Simulation summary

When a (010)-oriented surface of Zn<sub>2</sub>InAsSe<sub>2</sub> in Imm2, orthorhombic is calculated with r2SCAN+rVV10, the ionization energy is 5.4 eV.
When a (114)-oriented surface of Fe<sub>6</sub>RuRh in Pmma, orthorhombic (slab: large) is calculated with RPBE, the adsorption energy of N by RPBE is -0.79 eV, the adsorption energy of O by RPBE is -0.56 eV and the adsorption energy of N less that of O by RPBE is -0.22 eV.
When a (10-11)-oriented surface of Ru<sub>8</sub>B<sub>3</sub> in P6<sub>3</sub>/mmc, hexagonal is calculated with r2SCAN, the surface energy is 3.1 J/m2.
When the (100) surface of RbMgAs in P4/nmm (atoms: as cut) is calculated with HSE06, as a correction to r2SCAN+rVV10, the ionisation energy by HSE06 is 4.08 eV and the electron affinity by HSE06 is 2.21 eV.
When Hg<sub>2</sub>Zn<sub>5</sub>Al<sub>2</sub>Se<sub>6</sub>S<sub>4</sub> in P-4m2, tetragonal is calculated with r2SCAN+rVV10, the shear modulus is 21 GPa and the Young's modulus is 55 GPa.
When SrAu<sub>2</sub>O<sub>4</sub> in I4<sub>1</sub>/a, tetragonal is calculated with HSE06, the calculated least direct gap is 3.27 eV and the calculated band gap with spin-orbit coupling is 3.13 eV.
When Ho<sub>5</sub>Si<sub>2</sub>B<sub>8</sub> in P4/mbm, tetragonal (element: Si) is calculated with r2SCAN, the surface energy of the lowest termination of the easiest face is 1.31 J/m² and the share of Si in the easiest face as seen from above is 0.00 %.
We ran HSE06 on BaLaSiO<sub>3</sub>N in P2<sub>1</sub>2<sub>1</sub>2<sub>1</sub>, orthorhombic and found that its calculated least direct gap is 4.30 eV.